Calculated properties

compound & symmetry & functional & remark & formation enthalpy [eV per atom] \\
\hline
GaSrSb & Pnma & AM05 & doubtful: it includes the strain energy of another functional's geometry & -0.71 \\